Compound & Case & Method & Remark & ¹⁷O quadrupole coupling C_Q (eQV_zz/h) [MHz] \\
\hline
a-InGaZnO$_4$ (cooling rate 270 K/ps) & O atom (bonded to 3 Ga; 3.15 Å from the defect) at interstitial H (charge -1; as H on metal; nearest metals Zn at 1.7 Å, In at 1.9 Å, Ga at 2.9 Å, In at 3.1 Å and Ga at 3.5 Å) & HSE06 on r2SCAN geometries & such values missed their lab check; a learned potential made the glass; usually not the lowest form at this charge; includes a lasting rearrangement of the glass & 5.40 \\